Computed values

orthorhombic ZrBi [#63] was studied in derived from Eliashberg theory (on r2SCAN's linear response, with PBEsol's spin-orbit correction), where its depairing current density J_d of the defect-free crystal equals 1.61 MA/cm².

Within derived from Eliashberg theory (on r2SCAN's linear response, with PBEsol's spin-orbit correction), Ni4Sb3Te5 [R3] is found to have a depairing current density J_d of the defect-free crystal of 0.84 MA/cm².

orthorhombic Y2CuSn6 [#65] was studied in derived from Eliashberg theory (on r2SCAN's linear response, with PBEsol's spin-orbit correction), where its depairing current density J_d of the defect-free crystal equals 0.00 MA/cm².